{"compound": "TiRu2", "space_group": "No. 187", "method": "GGA-PBEsol", "ρ × λ parallel to the c axis [10⁻¹⁶ Ω m²]": 13.57}
{"compound": "In3Ge", "space_group": "No. 139", "system": "lattice fixed to that of In3Sn", "method": "GGA-PBEsol", "ρ × λ parallel to the c axis [10⁻¹⁶ Ω m²]": 7.270}